Simulation summary

Calculations on ordered MoTe1.75S0.25 in Cm (+3% biaxial strain in the (001) plane, other dimensions held) with rev-vdW-DF2 yield an average of the two in-plane principal stresses (tension taken as positive) of 2.446 GPa. With DFT-PBEsol, we obtain for Co2AuCu3Sn6 in P312 (+2.4% uniaxial strain along [11-20]) an atomic volume of 18.4 Å^3/atom.